amorphous SiO2 with an OH coverage of 4.1 nm⁻², etch step (*O)2SiF2 + H2O(g) → (*O)SiF2(OH) + *OH (H2O breaking the Si-O back bond; once the site has reacted with 1 HF), at a site where one Si atom starts bonded to F at 1.57, F at 1.58, O at 1.59, O at 1.61 Å, 1.45 nm² cell
functional: r2SCAN+rVV10
remark: one patch of a glass that a learned potential made; one site of one small amorphous model; the surface is metastable, as it has a lower form
Bader charge of the reacting Si at the TS: 3.37 e
Bader charge of the reacting H at the TS: 0.67 e

NH2/NH-terminated amorphous Si3N4 (4.3 NH2/nm², 4.3 NH/nm²), reaction Mo(CO)6 → MoC6O6(NH2)* (in which the surface's Si-N bond parts, with what it took from the surface in brackets) at a full inhibitor layer of acetic acid (bound by AcOH + NH2* → C2H3O2* + NH3; 4.3 per nm²), 1.16 nm² cell
functional: r2SCAN+rVV10
remark: one patch of a glass that a learned potential made; the slab has a lower form
net Bader charge of the reacting Si atom at the TS: 3.18 e
net Bader charge of the reacting N atom at the TS: -1.64 e
net Bader charge of the reacting C atom at the TS: 0.93 e
net Bader charge of the reacting O atom at the TS: -1.29 e

bare NiSi(010) surface, indexed in Pnma with b as the shortest axis, reaction Ru(tmm)(CO)3 → Ru(tmm)(CO)2* + CO* (Ru(tmm)(CO)3 = tricarbonyl(trimethylenemethane)ruthenium) at a full inhibitor layer of (dimethylamino)trimethylsilane (bound by SiMe3(NMe2) → SiC5H14N* + ½ H2; 0.9 per nm²), 1.13 nm² cell
functional: r2SCAN+rVV10
remark: the slab has a lower form
net Bader charge of the reacting Si atom at the TS: 1.07 e
net Bader charge of the reacting Ru atom at the TS: 0.52 e
net Bader charge of the reacting C atom at the TS: 0.13 e

clean copper (111) surface, reaction SiH2I2 → SiH2I* + I* at a full inhibitor layer of aniline (bound by aniline → C6H6N* + ½ H2; 5.4 per nm²), less one molecule per cell,, 1.48 nm² cell
functional: r2SCAN+rVV10
net Bader charge of the reacting Si atom at the TS: 2.08 e
net Bader charge of the reacting I atom at the TS: -0.30 e

4H-SiC(0001), with one H on each top Si atom, reaction Mo(CO)6 → Mo(CO)5* + CO, 0.98 nm² cell
functional: r2SCAN+rVV10
remark: on the hexagonally stacked one of this polytype's two terraces; the saddle may be that of another motion
net Bader charge of the reacting Si atom at the TS: 2.87 e
net Bader charge of the reacting H atom at the TS: -0.70 e
net Bader charge of the reacting Mo atom at the TS: 1.37 e
net Bader charge of the reacting C atom at the TS: 1.17 e

amorphous Ta2O5 with 4.7 OH/nm², reaction C4H12NSi* + H2O → C4H13NOSi + H* at a full inhibitor layer of bis(dimethylamino)dimethylsilane (bound by SiMe2(NMe2)2 + H* → SiC4H12N* + C2H7N; 3.1 per nm²), 1.27 nm² cell
functional: r2SCAN+rVV10
remark: one patch of a glass that a learned potential made; the slab has a lower form
net Bader charge of the reacting Si atom at the TS: 3.06 e
net Bader charge of the reacting H atom at the TS: 0.67 e

clean molybdenum (110) surface, reaction SiPh(OMe)3 → SiPh(OMe)2* + OMe* (SiPh(OMe)3 = trimethoxy(phenyl)silane), 1.12 nm² cell
functional: r2SCAN+rVV10
remark: crowded by its periodic images
net Bader charge of the reacting Si atom at the TS: 2.15 e
net Bader charge of the reacting O atom at the TS: -1.24 e

a-Si2N2O with NH2, OH and NH surface densities of 1.7, 3.4 and 3.4 nm⁻², reaction AsH3 → AsH2* + H* (with the H going to the surface's N or O, opening one of the surface's Si-N bonds), 1.18 nm² cell
functional: r2SCAN+rVV10
remark: one patch of a glass that a learned potential made; the slab has a lower form
net Bader charge of the reacting Si atom at the TS: 3.19 e
net Bader charge of the reacting N atom at the TS: -1.70 e
net Bader charge of the reacting As atom at the TS: -0.05 e
net Bader charge of the reacting H atom at the TS: 0.44 e

clean ruthenium (0001) surface, reaction SiMe3(NHSiMe3) → Si2C5H16N* + CH3* (SiMe3(NHSiMe3) = hexamethyldisilazane), 1.01 nm² cell
functional: r2SCAN+rVV10
net Bader charge of the reacting Si atom at the TS: 2.84 e
net Bader charge of the reacting C atom at the TS: -0.79 e

bare C54-TiSi2(001), reaction Hf(NMe2)4 → C8H23HfN4* + H* (by C-H scission; Hf(NMe2)4 = tetrakis(dimethylamido)hafnium) at a full inhibitor layer of butanethiol (bound by BuSH → C4H9S* + H*; 5.1 per nm²), 1.57 nm² cell
functional: r2SCAN+rVV10
remark: an unconfirmed saddle; the slab has a lower form
net Bader charge of the reacting Si atom at the TS: -0.60 e
net Bader charge of the reacting Ti atom at the TS: 1.41 e
net Bader charge of the reacting C atom at the TS: 0.52 e
net Bader charge of the reacting H atom at the TS: -0.31 e

amorphous TiO2 with 4.1 OH/nm², reaction O-[C3H9Si]* + MoO2Cl2 → O-MoOCl2(O[C3H9Si])* at a full inhibitor layer of (dimethylamino)trimethylsilane (bound by SiMe3(NMe2) + H* → SiC3H9* + C2H7N; 3.4 per nm²), less one molecule per cell,, 1.46 nm² cell
functional: r2SCAN+rVV10
remark: one patch of a glass that a learned potential made
net Bader charge of the reacting Si atom at the TS: 2.97 e
net Bader charge of the reacting Mo atom at the TS: 2.59 e